bare Mo(110), C atom (in C10H9Ni; bonded to 2 C, and to 3 Mo of the surface) of reacted NiCp2 (split into C10H9Ni (on Mo) and H (on Mo)), coverage 0.89 per nm²
functional: PBEsol ΔSCF on r²SCAN+rVV10 geometries
remark: its lab check passed, but had no case like this; other products may be lower
E_B(C 1s) (E_F = 0, calibrated to one experimental line): 283.88 eV

columbium (No. 229), pair of hydrogen and oxygen interstitials, periodic simulation cell of 108 sites
functional: r2SCAN
remark: not checked against measurements
binding energy E_b in the most energetically favorable arrangement identified (positive values indicate attraction): 0.059 eV

surface reaction Ta(CH3)2(NH)Cl2(ads) + H(ads) → Ta(CH3)(NH)Cl2(ads) + CH4(ads) on N-terminated ε-TaN(10-11)
functional: r²SCAN+rVV10//rev-vdW-DF2
remark: this method puts whole depositions too far uphill
Δ_rE for separately adsorbed species: -0.31 eV

amorphous Ga-Zn oxide (Ga:Zn = 1:1), O atom (bonded to 1 Ga and 3 Zn at 1.78 to 2.10 Å), defect-free, quenched sample 6
functional: LAK on r²SCAN geometries
remark: such values missed their lab check; a learned potential made the glass
C_Q(¹⁷O): -2.29 MHz

non-crystalline In–Ga–Zn oxide with [In]:[Ga]:[Zn] = 1:2:1, Zn atom (bonded to 5 O; 3.83 Å from the defect) at interstitial H (charge -1; as H on metal; nearest metals Ga at 1.6 Å, Ga at 1.8 Å, Ga at 2.8 Å, In at 3.0 Å and Ga at 3.2 Å)
functional: HSE06 on r²SCAN geometries
remark: such values missed their lab check; a learned potential made the glass; usually not the lowest form at this charge
nuclear quadrupole coupling constant C_Q of ⁶⁷Zn: 19.0 MHz

polar orthorhombic (Pca21) HfO2 with Y on 6.25% of the cation sites and compensating vacancies on 1.56% of the O sites, (111) film at +1% biaxial strain, one quasi-random Hf30Y2O63 cell, uniform polarization reversal with oxygen crossing the cation planes, through Pbcm
functional: LDA
remark: the same calculation in r2SCAN+rVV10 missed its lab check; real films switch at far lower fields
intrinsic E_c from the steepest slope of the path (forward): 20.7 MV/cm
intrinsic coercive field from the maximum slope of the switching path, backward: 19.7 MV/cm

perovskite-phase GdScO3, coherent (111) film at -2% biaxial strain, one P21/c domain, pseudocubic axes a, b, c from shortest to longest, 0 K, strain held constant
functional: r²SCAN+rVV10 with PBEsol's Born charges and ε∞
remark: not checked against measurements
through-thickness large-signal dielectric constant κ for a ±1 MV/cm field swing: 24.5
out-of-plane induced polarization at 1 MV/cm: 2.08 μC/cm2
stored energy density U (E = 1 MV/cm, out of plane): 1.03 J/cm³

aqueous cleavage of the Zn-O bond of Zn(OH)(H2O)2-OSn(OH)3 (a cluster model of an oxide of In, Ga, Zn or Sn, such as IGZO or ITO) by water, extra explicit H2O: 3, medium: pure water, reaction: hydrolysis
functional: LC-ωPBE-D3(BJ)/SMD//B3LYP-D4
remark: this method missed its lab check; the change with temperature is unreliable; the metal has fewer neighbors than in many solids, so may react far more easily than its film; the metal may hold too few waters; ωB97M-V's barriers on metals are below measured ones; forms with a further bridge, which can be much lower, were left out
lg(k/s⁻¹) per bond from Eyring theory in pure H2O at 80 °C: 7.9
lg(k/s⁻¹) per bond from Eyring theory in pure H2O at 160 °C: 8.9

a-Y2O3, one H2 molecule, min.-energy site, 1 cell, d(center–nearest atom) = 2.44 Å in pristine glass, min. contact d(H···O) = 2.27 Å
functional: rev-vdW-DF2 on r²SCAN+rVV10 geometries
remark: not checked against measurements; a learned potential made the glass; for the intact gas, which may also react with the glass
solution energy E_sol (gas-phase reference, negative = bound): 0.05 eV

amorphous In-Ga oxide (In:Ga = 1:2), O atom (bonded to 3 Ga; 2.64 Å from the defect) at an O vacancy (charge +2; the missing O was bonded to 2 Ga; nearest metals Ga at 2.2 Å, Ga at 2.7 Å, Ga at 2.9 Å, In at 3.4 Å and In at 3.5 Å)
functional: r2SCAN
remark: not checked against measurements; a learned potential made the glass; without the cell's charged background, about 0.2 eV higher per unit of positive charge; with the core hole its sign may differ
O 1s binding energy shift without final-state effects, relative to the O average in the defect-free film: 0.15 eV
initial-state O 1s core-level binding energy shift relative to the same atom in the defect-free structure: 0.34 eV

Al0.25Ga0.75N with Si3N4 films on its polar faces, N atom (bonded to 1 Si at 1.78 Å, 1 Al at 1.92 Å and 2 Ga at 1.99 to 2.07 Å; 0.0 Å from the defect's centre; 0.6 Å into the Al0.25Ga0.75N from the interface at the N face (000-1) of Al0.25Ga0.75N) at an N dangling bond (backed by two Ga and one Al) (charge +1; 0.6 Å into the Al0.25Ga0.75N from the interface at the N face (000-1) of Al0.25Ga0.75N) in a stack
functional: r²SCAN ΔSCF on HSE06 geometries
remark: atoms' shifts narrowly missed their lab check; one small model of the interface; the defect has rebonded away from its first site
ΔBE (N 1s, same atom, with defect minus without): 0.17 eV

interstitial H near the interfaces of the Si(001)/SiO2/Hf0.5Zr0.5O2 stack, interface 2 (first one between SiO2 and Hf0.5Zr0.5O2), 2.3 Å into a-Hf0.5Zr0.5O2, bonded to 1 O (charge +1) or 2 Hf (charge -1)
functional: HSE06
remark: one site in one model
total spin magnetic moment (q = -1): 0.00 μB
nearest-neighbor distance of the H atom, to Hf, charge state -1: 1.996 angstrom
IAO charge of the H atom, charge state -1: -0.34 e